First-principles data

Calculations on ZrCoNiSi2 (I-4m2) (-1% uniaxial strain along [001]) with AM05 yield an electronic DOS in a window of about ±0.2 eV centered on the Fermi energy of 0.747 states/eV per atom, a spin polarization P close to the Fermi level of 7.53 %, a highest spin moment of any atom of 0.265 μB, an elastic strain energy of 0.673 meV atom⁻¹ and a uniaxial stress σ (positive in tension) of -1.735 GPa.